DFT results

We ran r2SCAN meta-GGA on TlLi₄SbO₆ (C2) and found that its mean atomic volume is 10.5 Å3/atom.
When Pt₂CrV (Cmmm) is calculated with r2SCAN meta-GGA, the mean atomic volume is 14.3 Å3/atom.